Calculated properties

| compound | space group | case | functional | remark | mean electron effective mass [electron masses] |
|---|---|---|---|---|---|
| tetragonal strontium tin titanium oxide Sr3SnTi2O9 | #123 | - | LDA | - | 0.61 |
| trigonal ordered Sn0.25Si0.75O2 | #156 | keeping the GeSi3O8 lattice | GGA-PBE | - | 0.94 |
| orthorhombic AlB3N4 | #44 | at 1.5 GPa | LDA | doubtful | 0.64 |
| cubic strontium calcium hafnium oxide SrCaHf2O6 | #225 | - | SCAN | - | 0.49 |
| tetragonal ordered ZnS0.5Se0.5 | #115 | under biaxial strain of -1.5% in the (110) plane | PBE+D3(BJ) | - | 0.14 |
| rhombohedral indium gallium aluminum phosphide InGa3AlP5 | #160 | +2.25% biaxial (0001) strain at constant perpendicular cell length | r²SCAN | - | 0.18 |
| rhombohedral scandium indium oxide ScIn3O6 | #146 | +2% strain along [11-20], no Poisson relaxation | GGA-PBEsol | - | 0.26 |
| monoclinic ordered Hf0.5Zr0.5O2 | #7 | keeping the HfTiO4 lattice | GGA-PBE | - | 0.81 |
| tetragonal strontium calcium titanium oxide SrCaTi2O6 | #99 | +3.6% biaxial (001) strain at constant perpendicular cell length | r²SCAN | - | 0.69 |
| orthorhombic magnesium cadmium zinc oxide MgCdZn2O4 | #25 | under biaxial strain of -1% in the (100) plane | LDA | - | 0.17 |
| monoclinic indium copper oxide InCu7O4 | #10 | +3% biaxial (100) strain at constant perpendicular cell length | PBE+U | - | 0.44 |
| orthorhombic Sb2WO6 | #41 | under biaxial strain of +4.5% in the (010) plane | GGA-PBEsol | doubtful | 1.13 |